First-principles data

formula  symmetry  system  method  remark  result
BaSnHf2O6  Pmm2  +1.6% biaxial strain in the (001) plane  GLLB-SC  doubtful  reciprocal of the direction-averaged inverse hole effective mass 1.998 m_e
BaSrHfZrO₆  Pmmm  +0.5% [001] uniaxial strain  DFT (PBEsol)  doubtful  reciprocal of the direction-averaged inverse hole effective mass 1.247 m_e
SnSeS  P1  under biaxial strain of +1% in the (001) plane, other dimensions fixed  DFT (LDA)  -  reciprocal of the direction-averaged inverse hole effective mass 0.452 m_e; total energy per atom referenced to zero strain 2.258 meV/atom; half-trace of the in-plane stress tensor (compression negative) 1.527 GPa
LaBiScAlO6  P4/n  -  DFT (PBEsol)  doubtful  reciprocal of the direction-averaged inverse hole effective mass 1.206 m_e
InAlO3  R3  -  DFT (PBE)  doubtful  reciprocal of the direction-averaged inverse hole effective mass 2.718 m_e
AlBNAs  P-6m2  -  rVV10  doubtful: it relaxed to a cell whose proportions differ from the given one's by over 8%  reciprocal of the direction-averaged inverse hole effective mass 0.155 m_e; arithmetic mean of the Voigt and Reuss shear moduli 41.54 GPa; modulus of elasticity (Hill average) 103.7 GPa; single-crystal elastic constant C11 372.7 GPa; single-crystal elastic constant C12 124.1 GPa
RbTlBi₂O₄  C2  ε = +2% along [100], all other strain components zero  DFT (PBE)  doubtful  reciprocal of the direction-averaged inverse hole effective mass 2.006 m_e
InSc₃O₆  Cm  under biaxial strain of +3.6% in the (010) plane  DFT (PBEsol)  -  reciprocal of the direction-averaged inverse hole effective mass 3.073 m_e; total energy per atom referenced to zero strain 28.19 meV/atom; half-trace of the in-plane stress tensor (compression negative) 9.875 GPa
SrAl2SnO6  R32  -  PW91  doubtful  reciprocal of the direction-averaged inverse hole effective mass 2.307 m_e
La₂ScAlO₆  R-3  -  DFT (PBEsol)  doubtful  reciprocal of the direction-averaged inverse hole effective mass 1.011 m_e
In₄Ga₂P₃As₃  Cm  under biaxial strain of -1.5% in the (001) plane  DFT (PBEsol)  doubtful: the gap is so narrow that the bands may be inverted  reciprocal of the direction-averaged inverse hole effective mass 0.064 m_e
BST50  I4mm  ε = +2% along [100], all other strain components zero  DFT (PBEsol)  doubtful  reciprocal of the direction-averaged inverse hole effective mass 1.173 m_e
Li₂TiWO₆  P4/m  -  WC  doubtful  reciprocal of the direction-averaged inverse hole effective mass 1.803 m_e
Pb₄Zr₂Sb₂O₁₃  Imm2  at a pressure of 6 GPa  GLLB-SC  doubtful  reciprocal of the direction-averaged inverse hole effective mass 1.136 m_e
monoclinic tungsten trioxide  P2₁/c  ε = -2.4% along [100], all other strain components zero  DFT (PBE)  doubtful  reciprocal of the direction-averaged inverse hole effective mass 2.333 m_e
K₂LiLuCl₆  R-3m  -  DFT (r2SCAN)  -  reciprocal of the direction-averaged inverse hole effective mass 1.619 m_e
MgGeSn₂N₄  C2  [001], [010] shear strain component = +1.5%  PBE+D3  doubtful: the cell isn't fully relaxed  reciprocal of the direction-averaged inverse hole effective mass 0.804 m_e; total energy per atom referenced to zero strain 0.380 meV/atom; shear stress τ 0.525 GPa
Li₂TaNbO₆  R3  under biaxial strain of -2% in the (0001) plane  DFT (PBEsol)  -  reciprocal of the direction-averaged inverse hole effective mass 1.880 m_e; total energy per atom referenced to zero strain 6.797 meV/atom; half-trace of the in-plane stress tensor (compression negative) -4.910 GPa
Si₂GeO₆  C2  -  DFT (LDA)  doubtful  reciprocal of the direction-averaged inverse hole effective mass 3.403 m_e
NaSb2NbO6  P4mm  -  DFT (PBE)  doubtful  reciprocal of the direction-averaged inverse hole effective mass 1.308 m_e
Sn₂OF₂  C2/m  -1.5% [001] uniaxial strain  DFT (LDA)  doubtful: the k-points may have missed a band edge, or a crossing of bands  reciprocal of the direction-averaged inverse hole effective mass 0.859 m_e
Pb₃Hg₂ZnTe₆  P3m1  -  DFT (r2SCAN)  -  reciprocal of the direction-averaged inverse hole effective mass 0.233 m_e
ScGa₂AlO₆  Cm  under biaxial strain of -0.75% in the (100) plane  LAK  doubtful  reciprocal of the direction-averaged inverse hole effective mass 2.416 m_e
YInAlN₃  P3m1  -  DFT (PBE)  -  reciprocal of the direction-averaged inverse hole effective mass 0.682 m_e